Crystal & Symmetry & Method & Hole effective mass m$_{h}$* harmonically averaged over directions [m0] \\
\hline
rhombohedral ordered Cd$_{0.8}$Mg$_{0.2}$Se$_{0.4}$Te$_{0.6}$ & R3m, No. 160 & DFT (r2SCAN) & 0.295 \\